Simulation summary

At the r2SCAN+rVV10 level, Y<sub>4</sub>Sb<sub>3</sub>Te [#221] shows a mean atoms-in-molecules (AIM) basin volume for Y of 16.9 Å³, a mean atoms-in-molecules (AIM) basin volume for Sb of 42.3 Å³ and a mean atoms-in-molecules (AIM) basin volume for Te of 40.3 Å³. At the r2SCAN+rVV10 level, CsTlHgCl<sub>4</sub> [#11] shows a mean atoms-in-molecules (AIM) basin volume for Cs of 38.0 Å³, a mean atoms-in-molecules (AIM) basin volume for Tl of 30.0 Å³, a mean atoms-in-molecules (AIM) basin volume for Hg of 22.7 Å³ and a mean atoms-in-molecules (AIM) basin volume for Cl of 31.6 Å³. At the r²SCAN level, Sr<sub>2</sub>TiPd<sub>4</sub>Sb<sub>3</sub> [#115] shows a mean atoms-in-molecules (AIM) basin volume for Sr of 19.1 Å³, a mean atoms-in-molecules (AIM) basin volume for Ti of 13.9 Å³, a mean atoms-in-molecules (AIM) basin volume for Pd of 23.5 Å³ and a mean atoms-in-molecules (AIM) basin volume for Sb of 26.3 Å³. At the r²SCAN level, ZrMo [#129] shows a mean atoms-in-molecules (AIM) basin volume for Zr of 18.2 Å³ and a mean atoms-in-molecules (AIM) basin volume for Mo of 19.6 Å³. According to r²SCAN, Pd<sub>2</sub>AgAs [#123] has a mean atoms-in-molecules (AIM) basin volume for Pd of 16.1 Å³, a mean atoms-in-molecules (AIM) basin volume for Ag of 16.8 Å³ and a mean atoms-in-molecules (AIM) basin volume for As of 15.0 Å³. At the r²SCAN level, BaAg<sub>2</sub>HfF<sub>8</sub> [#10] shows a mean atoms-in-molecules (AIM) basin volume for Ag of 20.7 Å³, a mean atoms-in-molecules (AIM) basin volume for Ba of 24.5 Å³, a mean atoms-in-molecules (AIM) basin volume for Hf of 9.8 Å³ and a mean atoms-in-molecules (AIM) basin volume for F of 14.7 Å³. According to r²SCAN, kotoite-type cadmium orthoborate has a mean atoms-in-molecules (AIM) basin volume for Cd of 14.8 Å³, a mean atoms-in-molecules (AIM) basin volume for B of 1.5 Å³ and a mean atoms-in-molecules (AIM) basin volume for O of 13.7 Å³. According to r2SCAN+U, MnGeO<sub>4</sub> [#65] has a mean atoms-in-molecules (AIM) basin volume for Mn of 6.6 Å³, a mean atoms-in-molecules (AIM) basin volume for Ge of 6.0 Å³ and a mean atoms-in-molecules (AIM) basin volume for O of 10.8 Å³.